| formula | space group | system | experiment | theory | remark | result |
|---|---|---|---|---|---|---|
| MgNiO₂ | C2/m | +1.5% (001) biaxial strain, out-of-plane dimension fixed | - | r2SCAN+rVV10 | - | largest single-site spin moment (m_max) 1.671 μ_B |
| rock-salt zirconium monocarbide | - | - | zone-centre TO phonon = 13 THz, or 434 cm⁻¹ (zone-centre optical mode, TO and LO not distinguished) | PET-MAD-S 1.6 (machine-learned potential) | without LO-TO splitting | ω_max(Γ) 395 cm⁻¹ |
| NaHZr₂O₅ | Cm | - | - | r2SCAN | - | calculated minimum direct band gap 3.753 eV |
| SnGe | P63mc | - | - | r2SCAN | - | formation enthalpy 0.05 eV/atom |